Cu3PO4 (P-43m) | HSE06 + spin-orbit coupling | equilibrium electron-hole pair density of the undoped crystal at 600 K: 1.8e+15 cm⁻³ | equilibrium electron-hole pair density of the undoped crystal at 900 K: 1.4e+17 cm⁻³
orthorhombic Ba2Pb (Pnma) | r2SCAN + spin-orbit coupling (remark: The undoped crystal's own electrons and holes change the coefficient by 10 μV/K or more up to 10¹⁸ per cm³ at 300 K, up to 10¹⁹ at 600 K and up to 10²⁰ at 900 K, and the second set's often at heavier doping and lower temperature too. Those values, of which some even have their sign reversed, hang on the gap, and on giving electrons and holes the same relaxation time. r2SCAN usually makes a gap too narrow. HSE06 gives these bands a gap of 0.28 eV) | equilibrium electron-hole pair density of the undoped crystal at 300 K: 3.2e+17 cm⁻³ | equilibrium electron-hole pair density of the undoped crystal at 600 K: 6e+18 cm⁻³ | equilibrium electron-hole pair density of the undoped crystal at 900 K: 2.8e+19 cm⁻³
ZrTi2N4 (Cmcm) | HSE06 + spin-orbit coupling | equilibrium electron-hole pair density of the undoped crystal at 300 K: 1e+20 cm⁻³ | equilibrium electron-hole pair density of the undoped crystal at 600 K: 1.3e+20 cm⁻³ | equilibrium electron-hole pair density of the undoped crystal at 900 K: 1.7e+20 cm⁻³
skutterudite IrAs3 | r2SCAN + spin-orbit coupling (remark: The undoped crystal's own electrons and holes change the coefficient by 10 μV/K or more up to 10¹⁸ per cm³ at 600 K and up to 10¹⁸ at 900 K, and the second set's often at heavier doping and lower temperature too. Those values hang on the gap, and on giving electrons and holes the same relaxation time. r2SCAN usually makes a gap too narrow. HSE06 gives these bands a gap of 0.78 eV) | equilibrium electron-hole pair density of the undoped crystal at 300 K: 1.7e+15 cm⁻³ | equilibrium electron-hole pair density of the undoped crystal at 600 K: 3.7e+17 cm⁻³ | equilibrium electron-hole pair density of the undoped crystal at 900 K: 3e+18 cm⁻³
rhombohedral CdInSbSe (R3m) | HSE06 + spin-orbit coupling | equilibrium electron-hole pair density of the undoped crystal at 300 K: 2.7e+16 cm⁻³ | equilibrium electron-hole pair density of the undoped crystal at 600 K: 6.1e+17 cm⁻³ | equilibrium electron-hole pair density of the undoped crystal at 900 K: 2.5e+18 cm⁻³
hexagonal CaAs (P-62m) | HSE06 + spin-orbit coupling | equilibrium electron-hole pair density of the undoped crystal at 300 K: 4.9e+16 cm⁻³ | equilibrium electron-hole pair density of the undoped crystal at 600 K: 2.2e+18 cm⁻³ | equilibrium electron-hole pair density of the undoped crystal at 900 K: 1.1e+19 cm⁻³
monoclinic Sr2Ca3Sb4 (P2_1/c) | r2SCAN + spin-orbit coupling (remark: The undoped crystal's own electrons and holes change the coefficient by 10 μV/K or more up to 10¹⁸ per cm³ at 300 K, up to 10²⁰ at 600 K and up to 10²⁰ at 900 K, and the second set's often at heavier doping and lower temperature too. Those values, of which some even have their sign reversed, hang on the gap, and on giving electrons and holes the same relaxation time. r2SCAN usually makes a gap too narrow. HSE06 gives these bands a gap of 0.52 eV) | equilibrium electron-hole pair density of the undoped crystal at 300 K: 4.2e+17 cm⁻³ | equilibrium electron-hole pair density of the undoped crystal at 600 K: 1.9e+19 cm⁻³ | equilibrium electron-hole pair density of the undoped crystal at 900 K: 8.8e+19 cm⁻³
BaWN3 (C2/m) | r2SCAN + spin-orbit coupling (remark: The undoped crystal's own electrons and holes change the coefficient by 10 μV/K or more up to 10¹⁸ per cm³ at 900 K, and the second set's often at heavier doping and lower temperature too. Those values hang on the gap, and on giving electrons and holes the same relaxation time. r2SCAN usually makes a gap too narrow. HSE06 gives these bands a gap of 2.02 eV) | equilibrium electron-hole pair density of the undoped crystal at 900 K: 1.9e+17 cm⁻³